Computed values

Formula & Symmetry & System & Theory & Migration barrier for interstitial Li along the easiest path, by a learned potential [eV] \\
\hline
V$_5$Ga$_3$O$_{12}$ & I2$_1$2$_1$2$_1$ & ion: Li, by: interstitial, directions: 1 & a learned potential (on structures that it relaxed and DFT didn't) & 3.18 \\